PbSi2C2Sn (P3m1, trigonal)
functional: DFT (LDA)
density of states within about 0.2 eV of the Fermi level: 0.295 states/eV per atom

Ge4S2SeTe (Pm), +1% biaxial strain in the (001) plane
functional: rev-vdW-DF2
volume: 23.9 Å³ per atom

ScHf2Nb (Pmm2, orthorhombic), under biaxial strain of -1.5% in the (001) plane
functional: MACE-MPA-0 (machine-learned potential)
energy relative to the unstrained cell: 4.905 meV/atom
mean in-plane stress, positive in tension: -2.423 GPa

ordered Cs0.75Rb1.25O (Cm, monoclinic), Cm configuration, 58% heteroatomic pairs
functional: HSE06+D3(BJ)
calculated smallest direct gap: 1.479 eV

AuHg3 (Pm-3m)
functional: revPBE+D3(BJ)
remark: doubtful: the cell is unstable against strain in DFT
elastic constant C11: 77.36 GPa
elastic constant C12: 64.28 GPa
elastic constant C44: -16.79 GPa

NbWMo2S8 (Imm2, orthorhombic), under biaxial strain of +0.5% in the (010) plane
functional: vdW-DF
density of states within about 0.4 eV of the Fermi level: 0.240 states/eV per atom
energy relative to the unstrained cell: 0.729 meV/atom
mean in-plane stress, positive in tension: 1.138 GPa

rock-salt LiCl (Fm-3m, cubic), under biaxial strain of -2% in the (001) plane
functional: PBE+D3(BJ)
calculated band gap: 6.76 eV
experimental value: unstrained LiCl (NaCl structure, Fm-3m): band gap = 9.4 eV

CdZnSeTe (P3m1, trigonal), under biaxial strain of -0.5% in the (0001) plane
functional: DFT-PBE
volume: 29.9 Å³ per atom